Computed values

orthorhombic magnesium tin zinc telluride MgSn2ZnTe4 (Pmm2, no. 25) by B3LYP → calculated energy gap 1.09 eV
trigonal yttrium scandium sulfide YSc2S3 (P-3m1, no. 164) by DFT-PBEsol (remark: without LO-TO splitting) → highest-frequency Γ mode without LO–TO splitting 320 cm⁻¹